Calculated properties

SrLaO4 (C2/m, No. 12) | SevenNet-l3i5 (machine-learned potential) | polycrystalline shear modulus in the Voigt-Reuss-Hill approximation 24.15 GPa | polycrystalline Young's modulus (Hill) 63.43 GPa | Hill-averaged Poisson ratio 0.313 | longitudinal acoustic velocity (polycrystalline average) 4.295 km s⁻¹ | transverse elastic wave velocity in the polycrystal 2.241 km s⁻¹ | Debye temperature from elastic constants 291.9 K
dinickel boride (Ni2B) (Pnma, No. 62), (001) facet, 12.5 Å thick film | r2SCAN meta-GGA | γ_surf 2.3 J/m²
Li2IrCl6 (R-3), S substituting for Cl, 16.7% S | rVV10 | average DOS within approximately ±0.4 eV of the Fermi level 0.202 states/eV per atom | spin polarisation of the electronic states near the Fermi level -36.55 % | net magnetic moment of the simulation cell (spin only) 2 Bohr magnetons | max. atomic spin moment ms 0.696 Bohr magnetons
CaLa3Te4 (Cmmm, No. 65) | optB88-vdW | average DOS within approximately ±0.4 eV of the Fermi level 0.530 states/eV per atom
BaPtPdAl2 (Cmme, No. 67) | r2SCAN meta-GGA | heat of formation -0.9 eV per atom
HfMo2N3(10-10) slab (P6322, No. 182), 13.0 Å thick film | DFT (PBEsol) | average DOS within approximately ±0.2 eV of the Fermi level 0.375 states/eV per atom
CoPtNi2Al4 (I4/mmm, No. 139), indium substituting for aluminum, sublattice concentration 1/16 | DFT (PBEsol) | lattice parameter a 5.914 Å | unit-cell parameter c 5.772 Å | average distance from the dopant site to its 8 nearest neighbors 2.623 Å | per-atom volume change ΔV/V0 1.797 %
In7GaTe3Se5 (P3m1, No. 156), neutral selenium vacancy (site 3 of 5), supercell of 48 atoms | CAM-B3LYP (remark: doubtful: the k-mesh, or the interpolation on it, may be too coarse) | calculated largest Eg near the Fermi energy 2.460 eV | calculated gap between the highest occupied and lowest unoccupied levels 2.460 eV